Within HSE06, a (100) film of Fe4Ni5 (about 11 Å thick ({110} on the underlying cubic axes)) (remark: doubtful: the run may have ended in a false, metastable or unconverged electronic or spin state) is found to have an electron work function of 4.08 eV.
Within PET-OMat-S (machine-learned potential), CaCl8Cu2Sr (I422, No. 97) is found to have a polycrystalline transverse sound velocity of 1.976 km/s and a Debye temperature from elastic constants of 228.1 K.
As5Ga6Sb (Cm, No. 8) was studied in MACE-MPA-0 (machine-learned potential), where its arithmetic mean of the Voigt and Reuss shear moduli equals 22.46 GPa, its Hill Young's modulus EH equals 58.19 GPa, its maximum zone-centre phonon frequency ω_max of the modelled cell equals 215.0 cm-1, its polycrystalline Poisson's ratio ν (Hill average) equals 0.295, its empirically predicted hardness HV equals 3.392 GPa and its aggregate compressional wave velocity VP equals 3.885 km/s.
Within r²SCAN, CdGaSbS (R3m) is found to have a calculated largest gap near EF of 0.526 eV and a calculated energy separation between the highest filled and lowest empty states of 0.526 eV.
A neutral missing Bi atom (v_Bi) (6-fold site) in graţianite (Bi2MnS4) (supercell size: 28 atoms) was studied in r²SCAN (remark: not the ground state), where its total spin magnetic moment of the cell equals 17 Bohr magnetons and its largest local spin magnetic moment μ_spin equals 4.414 Bohr magnetons.
The (100) face of GaIn3P4 (I-42m, No. 121) (film thickness 5.8 Å) was studied in r²SCAN, where its ionization potential (IP) equals 5.38 eV.
Within optB88-vdW, the (100) surface of SrAu2Ag2 (I4/mmm) (8.3 Å film) is found to have a calculated energy gap of 0.00 eV.
Within optB88-vdW, the (11-20) face of CsLaSTe (R3m, No. 160) (film thickness 8.9 Å) is found to have an electron affinity (EA) of 2.22 eV.
The (11-20) surface of MgCdS2 (R3m) (10.2 Å film) was studied in r2SCAN+D3(BJ)-ATM, where its surface formation energy equals 0.66 J/m^2.
A neutral H interstitial in Fr2AgSbCl6 (Fm-3m) (30-atom cell, from the pure elements) was studied in r²SCAN, where its E_f equals 2.43 eV.
An In substitutional on Mg (In_Mg) (site 1 of 3) in Ga2Mg6Sr (P4/mmm, No. 123) (1 in every 24 substituted) was studied in r2SCAN+rVV10, where its mean density of states in a window of roughly ±0.4 eV centred on EF equals 0.357 states/eV per atom.
Within r²SCAN, a neutral Au-on-Zn antisite in Au2Zn2In (I4/mmm) (25-atom cell) is found to have a mean density of states in a window of roughly ±0.4 eV centred on EF of 0.318 states/eV per atom.
Within PBEsol, Sn substituting for W in WGe2 (I4/mmm) (1 in 9) is found to have a ΔE_sub of 3.36 eV.
The (100) face of FH4K5 (Immm, No. 71) (film thickness 7.8 Å) was studied in PBEsol, where its surface formation energy equals 0.33 J/m^2.
WPt9In2 (P4/mmm) was studied in HSE06, where its mean density of states in a window of roughly ±0.4 eV centred on EF equals 0.339 states/eV per atom.
A neutral missing P atom (v_P) (site 1 of 3) in As5GaIn7P3 (P1, No. 1) (32-atom cell, chemical potentials of the pure elements) was studied in PBEsol, where its E_f equals 2.35 eV.
A Zn substitutional on Al (Zn_Al) (site 1 of 2) in Al2InN4Sc (Pmm2, No. 25) (1 in every 8 substituted) was studied in HSE06 (remark: doubtful: it includes the strain energy of another functional's geometry), where its ΔE_sub equals 4.39 eV.
The (110) surface of PtGaGe (F-43m) (4.2 Å film) was studied in r2SCAN+SOC, where its surface formation energy equals 1.04 J/m^2.
A neutral missing Ir atom (v_Ir) in CaH6IrNa (F-43m, No. 216) (supercell size: 72 atoms) was studied in PBEsol (remark: doubtful: the moment doesn't fit the electron count, so bands are partly filled on this k-mesh), where its total spin magnetic moment of the cell equals 0.777 Bohr magnetons and its largest local spin magnetic moment μ_spin equals 0.018 Bohr magnetons.
Within r²SCAN, the (001) face of Ga2La5 (C2/c, No. 15) (film thickness 13.0 Å) is found to have an electron work function of 3.10 eV.
A neutral Al antisite on the Ga site (Al_Ga) (site 3 of 4) in AlGa4In3Sb8 (Cm, No. 8) (48-atom cell, chemical potentials of the pure elements) was studied in r²SCAN, where its E_f equals -0.10 eV.
Within PBEsol, a neutral missing Nb atom (v_Nb) in MnNb2Ta2 (I4/mmm, No. 139) (supercell size: 25 atoms) is found to have a mean density of states in a window of roughly ±0.4 eV centred on EF of 0.889 states/eV per atom.
A neutral missing Ba atom (v_Ba) in BaMnP2Rh (I-4m2, No. 119) (25-atom cell, chemical potentials of the pure elements) was studied in HSE06 (remark: doubtful: it includes the strain energy of another functional's geometry), where its E_f equals -1.82 eV.
Within PBEsol, Bi substituting for P in Zr5Sn3P (P63/mcm) (1 in 4) is found to have a mean density of states in a window of roughly ±0.4 eV centred on EF of 0.507 states/eV per atom.